Simulation summary

Q: What does r²SCAN+rVV10 give for BaNiN in Cmcm?
A: The ΔEf is -0.58 eV per atom.

Q: What does r2SCAN give for Mn2CoBe3 in P63/mmc?
A: The ΔEf is -0.22 eV per atom.

Task: estimate the r²SCAN+rVV10 result for zinc fluoroberyllate (ZnBeF4) in I41/a.
Answer: ΔEf -3.01 eV per atom

Task: estimate the r²SCAN+U+rVV10 result for LuCrF5 in C2/c.
Answer: ΔEf -3.57 eV per atom